[optB88-vdW//r²SCAN+rVV10] clean Ge(100)-p(2×2) with buckled dimers, PCl3 adsorbed, 1.28 nm² cell (remark: not checked against measurements): E_ads of the molecule (negative = bound) = -0.78 eV
[optB88-vdW//r²SCAN+rVV10] Si(100)-(2×1) with Cl-Si-Si-Cl surface dimers (one Cl per dimer atom), SiH4 adsorbed, 1.18 nm² cell (remark: not checked against measurements): E_ads of the molecule (negative = bound) = -0.20 eV
[HSE06-D3(BJ)//r²SCAN+rVV10] non-crystalline Si3N4 with 4.3 surface NH2 and 4.3 surface NH per square nanometer, methoxytrimethylsilane adsorbed, 1.16 nm² cell (remark: not checked against measurements; one patch of a glass that a learned potential made; the slab has a lower form): E_ads of the molecule (negative = bound) = -0.78 eV
[HSE06-D3(BJ)//r²SCAN+rVV10] chlorinated (-111) surface of monoclinic HfO2 with terminal and bridging Cl coverages of 2.3 and 6.9 nm⁻², respectively, butanethiol adsorbed, 1.31 nm² cell (remark: not checked against measurements; includes the strain of a crowded layer): E_ads of the molecule (negative = bound) = -0.65 eV
[optB88-vdW//r²SCAN+rVV10] bare TiN(100), MoCl5 adsorbed on a full inhibitor layer of methanethiol (bound by MeSH → CH3S* + ½ H2; 6.2 per nm²), less one molecule per cell,, 1.78 nm² cell (remark: not checked against measurements; it binds more strongly between the inhibitors; its electronic state is in doubt; the adsorbed precursor is ionized, so this holds only at about one per cell): E_ads of the molecule (negative = bound) = -1.36 eV
[optB88-vdW//r²SCAN+rVV10] amorphous SiO2 with 4.1 OH per nm², (benzene)(1,3-cyclohexadiene)ruthenium adsorbed on a full inhibitor layer of acetic acid (bound by AcOH + OH* → C2H3O2* + H2O; 3.4 per nm²), less one molecule per cell,, 1.45 nm² cell (remark: not checked against measurements; one patch of a glass that a learned potential made; the slab has a lower form): E_ads of the molecule (negative = bound) = -0.93 eV
[HSE06-D3(BJ)//r²SCAN+rVV10] amorphous Ta2O5 with 4.7 OH per nm², tetrakis(dimethylamido)hafnium adsorbed on a full inhibitor layer of aniline (bound by aniline + OH* → C6H6N* + H2O; 3.9 per nm²), less one molecule per cell,, 1.27 nm² cell (remark: not checked against measurements; one patch of a glass that a learned potential made; the slab has a lower form): E_ads of the molecule (negative = bound) = -0.82 eV
[rev-vdW-DF2//r²SCAN+rVV10] amorphous MoO3 with an OH density of 4.1 nm⁻², as a model of native Mo oxide, HfCl4 adsorbed on a full inhibitor layer of (dimethylamino)trimethylsilane (bound by SiMe3(NMe2) + H* → SiC3H9* + C2H7N; 2.7 per nm²), less one molecule per cell,, 1.46 nm² cell (remark: not checked against measurements; one patch of a glass that a learned potential made): E_ads of the molecule (negative = bound) = -0.97 eV
[rev-vdW-DF2//r²SCAN+rVV10] clean W(110), MoOCl4 adsorbed on a full inhibitor layer of aniline (bound by aniline → C6H6N* + ½ H2; 2.0 per nm²), less one molecule per cell,, 1.48 nm² cell (remark: not checked against measurements): E_ads of the molecule (negative = bound) = -6.18 eV
[rev-vdW-DF2//r²SCAN+rVV10] clean Ru(0001), RuO4 adsorbed on a full inhibitor layer of methanethiol (bound by MeSH → CH3S* + ½ H2; 6.3 per nm²), less one molecule per cell,, 1.57 nm² cell (remark: not checked against measurements; the inhibitors move aside, over an unknown barrier): E_ads of the molecule (negative = bound) = -3.04 eV
[optB88-vdW//r²SCAN+rVV10] hydroxylated monoclinic ZrO2 (-111) surface with a bridging OH density of 4.5 nm⁻², trimethoxy(propyl)silane adsorbed, 1.33 nm² cell (remark: not checked against measurements; includes a rearrangement of the surface): E_ads of the molecule (negative = bound) = -2.02 eV
[rev-vdW-DF2//r²SCAN+rVV10] clean Cu(111), bis(ethylcyclopentadienyl)ruthenium adsorbed on a full inhibitor layer of ethanol (bound by EtOH → C2H5O* + ½ H2; 4.7 per nm²), 1.48 nm² cell (remark: not checked against measurements): E_ads of the molecule (negative = bound) = -0.51 eV
[r²SCAN+rVV10] a-WO3 with 4.1 OH/nm² (W native oxide model), tetrakis(dimethylamido)hafnium adsorbed, 1.46 nm² cell (remark: not checked against measurements; one patch of a glass that a learned potential made): E_ads of the molecule (negative = bound) = -1.95 eV
[rev-vdW-DF2//r²SCAN+rVV10] bare C54-TiSi2(001), tetrakis(dimethylamido)hafnium adsorbed on a full inhibitor layer of aniline (bound by aniline → C6H6N* + H*; 4.5 per nm²), 1.57 nm² cell (remark: not checked against measurements; the slab has a lower form): E_ads of the molecule (negative = bound) = -0.54 eV
[optB88-vdW//r²SCAN+rVV10] clean Pt(111), tricarbonyl(trimethylenemethane)ruthenium adsorbed on a full inhibitor layer of ethanol (bound by EtOH → C2H5O* + ½ H2; 4.2 per nm²), 1.67 nm² cell (remark: not checked against measurements; the reference layer relaxed to a lower form): E_ads of the molecule (negative = bound) = -0.58 eV
[ωB97M-V//r²SCAN+rVV10] amorphous Al2O3 surface bearing 7.2 OH groups per nm², MoO2Cl2 adsorbed on a full inhibitor layer of hexafluoroacetylacetone (enol) (bound by Hhfac + OH* → C5HO2F6* + H2O; 2.7 per nm²), 1.11 nm² cell (remark: not checked against measurements; one patch of a glass that a learned potential made; the slab has a lower form): E_ads of the molecule (negative = bound) = -0.47 eV
[rev-vdW-DF2//r²SCAN+rVV10] clean Mo(110), MoCl5 adsorbed on a full inhibitor layer of pyridine (bound by pyridine → C5H4N* + ½ H2; 4.6 per nm²), less one molecule per cell,, 1.54 nm² cell (remark: not checked against measurements; the adsorbed precursor is ionized, so this holds only at about one per cell): E_ads of the molecule (negative = bound) = -1.99 eV
[r²SCAN+rVV10] amorphous TiO2 with 4.1 OH per nm², bis(ethylcyclopentadienyl)ruthenium adsorbed on a full inhibitor layer of butylphosphonic acid (bound by BuPO3H2 + OH* → PC4H10O3* + H2O; 3.4 per nm²), 1.46 nm² cell (remark: not checked against measurements; one patch of a glass that a learned potential made): E_ads of the molecule (negative = bound) = -0.89 eV
[optB88-vdW//r²SCAN+rVV10] wurtzite CoO(0001) with 5.7 bridging OH per nm² (a model of native cobalt oxide), MoCl5 adsorbed on a full inhibitor layer of acetylacetone (enol) (bound by Hacac + OH* → C5H7O2* + H2O; 2.8 per nm²), less one molecule per cell,, 1.40 nm² cell (remark: not checked against measurements; a surface atom is drawn up, over an unknown barrier; includes a rearrangement of the surface; its electronic state is in doubt; this method nearly closes the oxide's gap): E_ads of the molecule (negative = bound) = -4.37 eV